Simulation summary

Within r²SCAN+U, Ca2AlMoO6 (P21/c) is found to have a shear modulus of 99.2 GPa, a modulus of elasticity in tension of 253 GPa, a Poisson's coefficient ν of 0.28, a D_calc of 4.55 g cm⁻³, a bulk modulus of 188 GPa and a universal anisotropy index (5G_V/GR + KV/KR − 6) of 0.10.

Within r²SCAN, B2CS (I-42d) is found to have a shear modulus of 224 GPa, a modulus of elasticity in tension of 502 GPa, a Poisson's coefficient ν of 0.12, a D_calc of 3.09 g cm⁻³, a bulk modulus of 219 GPa and a universal anisotropy index (5G_V/GR + KV/KR − 6) of 0.07.

Hf3Ir2Zn (#65) was studied in r²SCAN, where its shear modulus equals 61.0 GPa, its modulus of elasticity in tension equals 165 GPa, its Poisson's coefficient ν equals 0.35, its D_calc equals 15.6 g cm⁻³, its bulk modulus equals 182 GPa and its universal anisotropy index (5G_V/GR + KV/KR − 6) equals 0.36.

CrB-type NiPr was studied in r²SCAN, where its shear modulus equals 15.9 GPa, its modulus of elasticity in tension equals 43.8 GPa, its Poisson's coefficient ν equals 0.38, its D_calc equals 7.44 g cm⁻³, its bulk modulus equals 60.3 GPa and its universal anisotropy index (5G_V/GR + KV/KR − 6) equals 1.3.

AgCd2GaTe4 (#121) was studied in r²SCAN+rVV10, where its shear modulus equals 15.2 GPa, its modulus of elasticity in tension equals 40.9 GPa, its Poisson's coefficient ν equals 0.35, its D_calc equals 5.86 g cm⁻³, its bulk modulus equals 45.4 GPa and its universal anisotropy index (5G_V/GR + KV/KR − 6) equals 0.88.

Within r²SCAN, AuHfZr (#123) is found to have a shear modulus of 55.6 GPa, a modulus of elasticity in tension of 147 GPa, a Poisson's coefficient ν of 0.32, a D_calc of 12.5 g cm⁻³, a bulk modulus of 135 GPa and a universal anisotropy index (5G_V/GR + KV/KR − 6) of 0.68.

Within r²SCAN, Sc6Co2In (Immm) is found to have a shear modulus of 39.8 GPa, a modulus of elasticity in tension of 101 GPa, a Poisson's coefficient ν of 0.27, a D_calc of 4.56 g cm⁻³, a bulk modulus of 73.6 GPa and a universal anisotropy index (5G_V/GR + KV/KR − 6) of 0.09.

Within r²SCAN, Cu6OF11 (P1) is found to have a shear modulus of 35.2 GPa, a modulus of elasticity in tension of 94.1 GPa, a Poisson's coefficient ν of 0.34, a D_calc of 5.02 g cm⁻³, a bulk modulus of 91.6 GPa and a universal anisotropy index (5G_V/GR + KV/KR − 6) of 2.0.